Compound & Space group & Case & Functional & Remark & Result \\
\hline
Zr5Sn3S & P63/mcm & neutral Sn interstitial, 36-atom cell & DFT (PBEsol) & doubtful: the average over energy may be far from the value at the Fermi level itself, and can even change the other way & density of states within about 0.4 eV of the Fermi energy 0.483 states/eV per atom \\
La$_4$Ni$_3$Pt$_3$Mn$_2$Si$_8$ & C2 & - & DFT (PBEsol) & - & density of states within about 0.4 eV of the Fermi energy 0.567 states/eV per atom; spin polarization near the Fermi level -0.74 %; maximum spin magnetic moment on a single atom 2.553 μ_B; energy relative to the composition-weighted average of La$_2$Ni$_3$MnSi$_4$ and La$_2$Pt$_3$MnSi$_4$ in their P$\bar{4}$m2 forms -4.684 meV atom⁻¹ \\
Mg$_5$Zn$_3$O$_8$ & Pm & neutral missing O atom (site 2 of 8), 32 atoms per supercell & sX-LDA & - & theoretical largest E$_g$ near the Fermi energy 2.429 eV; theoretical energy separation between the highest filled and lowest empty states 2.429 eV \\
Be2Zn3SSe4 & I-4m2 & (100) surface, 3.8 Å film & r2SCAN meta-GGA & - & surface energy 0.34 J m⁻² \\
RhCo$_8$ & I4/mmm & - & DFT (PBEsol) & - & density of states within about 0.2 eV of the Fermi energy 1.189 states/eV per atom; spin polarization near the Fermi level -56.34 %; arithmetic mean of the Voigt and Reuss shear moduli 115.9 GPa; Young's modulus E in the Hill approximation 299.3 GPa; C$_{11}$ 429.8 GPa; C$_{12}$ 102.7 GPa \\
PdNiGe & P$\bar{6}$2m & - & MACE-MPA-0 (machine-learned potential) & - & formation enthalpy -0.44 eV/atom \\
In$_4$HgTe$_3$ & P2/c & - & HSE06 hybrid DFT & - & density of states within about 0.4 eV of the Fermi energy 0.296 states/eV per atom \\
Pt$_3$Al & Pm$\bar{3}$m & (311) facet, film 5.8 angstroms in thickness & HISS & - & theoretical electronic band gap 0.00 eV \\